DFT (r2SCAN) run on MgYPdAu(110) surface (F-43m, No. 216), 9.6-Å-thick slab finished: mean nearest-neighbour (NN) spacing = 2.804 angstrom, slab thickness d between the centres of the outermost atoms = 7.524 angstrom, smallest interatomic separation = 2.775 angstrom